Calculated properties

A (010) slab of InAl₂PAs₂ in Cm (6.1 Å thick film) was studied in HSE06@PBE, where its EA equals 4.68 eV.

Within MACE-MPA-0 (machine-learned potential), a (112̄0) slab of FePd (iron palladium) in R3̄m (4.0 Å thick film) is found to have an E_surf of 1.65 J m⁻².

Within hybrid DFT (HSE06), the point defect V_Si⁰ (site 1 of 2) in ordered Ge₀.₂₅Si₀.₇₅O₂ in P2/m (48 atoms per supercell) (remark: doubtful: the step to a band edge, which was taken from another method's bands, may not hold here) is found to have a theoretical widest gap in the density of states around E_F of 4.642 eV and a theoretical highest occupied to lowest unoccupied eigenvalue gap of 0.507 eV.

A (112̄0) slab of CoCuAl₃ in P3m1 (8.1 Å thick film) was studied in SevenNet-l3i5 (machine-learned potential), where its E_surf equals 1.43 J m⁻².

Within PW91, La₈Te in P6̄2m is found to have a N(E) within ~0.4 eV of E_F of 1.426 states/eV per atom.

Within DFT (PBEsol), the point defect Ca_Fe in FePb₂TaO₆ in Fm3̄m (1 out of 4) is found to have a theoretical highest occupied to lowest unoccupied eigenvalue gap of 0.000 eV.

A (010) slab of ordered Hf₀.₅Ti₀.₅O₂ in P2₁/m (3.6 Å thick film) was studied in LDA+U, where its ionization potential (IP) equals 8.07 eV.

BaSrMgWO₆ in F4̄3m was studied in PET-MAD-S 1.6 (machine-learned potential), where its volume equals 12.9 Å3/atom.

A (001) film of Ag (about 10 Å thick, with Fe for the outermost Ag) was studied in DFT (PBE), where its N(E) within ~0.2 eV of E_F equals 1.175 states/eV per atom, its spin polarization near the Fermi level equals -75.39 % and its highest spin magnetic moment among all atomic sites equals 3.120 μ_B.

Within rev-vdW-DF2, a (110) slab of PtGa₄ in Ccce (5.0 Å thick film) (remark: doubtful: it includes the strain energy of another functional's geometry) is found to have an E_surf of 0.71 J m⁻².

The (001) surface of ZnPt in P213 (4.9 Å film) was studied in DFT (PBEsol), where its E_surf equals 1.50 J m⁻².

Within hybrid DFT (HSE06), Mg2AsI in R3m is found to have a theoretical direct band gap of 1.407 eV.

ScGe₂SbTe₅ in P3m1 was studied in hybrid DFT (HSE06), where its theoretical widest gap in the density of states around E_F equals 0.643 eV and its theoretical highest occupied to lowest unoccupied eigenvalue gap equals 0.643 eV.

ordered Sn₀.₂Si₀.₁Ge₀.₇ in Cm was studied in DFT (r2SCAN) (remark: doubtful: the gap is so narrow that the bands may be crossed or inverted), where its theoretical VBM–CBM gap equals 0.07 eV.

Within DFT (PBEsol), the (11-20) surface of CGeSi6 in P3m1 (7.4 Å film) is found to have an ionization potential (IP) of 4.87 eV.

The (10-10) surface of TaMoN2 in P-3m1 (7.5 Å film) was studied in rev-vdW-DF2 (remark: doubtful: it includes the strain energy of another functional's geometry), where its E_surf equals 2.49 J m⁻².